t-Hf₀.₅Zr₀.₅O₂ (space group P42/nmc) with uncompensated vacancies on 4.69% of the O sublattice, fully relaxed Hf₁₆Zr₁₆O₆₁ supercell, one special quasi-random structure
functional: r2SCAN+rVV10
remark: not checked against measurements
K_VRH: 198 GPa
polycrystalline shear modulus in the Hill approximation: 71 GPa

Hf₀.₅Zr₀.₅O₂ (polar orthorhombic Pca2₁) doped with B on 12.5% of the cation sublattice and charge-balanced by vacancies on 3.12% of O sites, fully relaxed Hf₁₄Zr₁₄B₄O₆₂ supercell, one special quasi-random structure
functional: PBEsol
remark: not checked against measurements
K_VRH: 165 GPa
polycrystalline shear modulus in the Hill approximation: 75 GPa